Calculated properties

According to r2SCAN + harmonic transition-state theory, a Si dangling bond back-bonded to three O atoms near the Si(001)/SiO2 interface, model 2 (2.6 Å into the amorphous SiO2 from interface 1, total charge 0, reaction: Si• + HF → Si-F + H) (remark: one path at one site in one model; the released atom ends up bonded, not free; the reactants have a lower arrangement; only H's modes are counted, with one too many at the saddle; no tunnelling; not checked against measurements) has a kinetic isotope effect on the forward rate, hydrogen over deuterium (at 125 °C) of 1.2 and a kinetic isotope effect on the forward rate, hydrogen over deuterium (at 400 °C) of 1.2.